Simulation summary

We ran DFT-LDA on a neutral Pt interstitial in Y6PtIn2 (P-62m) (27-atom cell, from the pure elements) (remark: doubtful: it includes the strain energy of another functional's geometry) and found that its ΔEf is -1.74 eV.